Computed values

formula  space group  case  theory  result
Sc2O3 (scandium sesquioxide)  R3m  P = 4 GPa  PET-MAD-S 1.6 (machine-learned potential)  ΔH relative to R-3c 122.2 meV/atom
Al4PBi2Sb  Pmm2  -  PBEsol  density ρ 5.035 g cm⁻³; average nearest-neighbor distance 2.603 Å; a-axis lattice constant 4.297 Å; cell length b 4.297 Å; c-axis length 12.12 Å; avg. NN distance at the Bi site (4 neighbors) 2.705 Å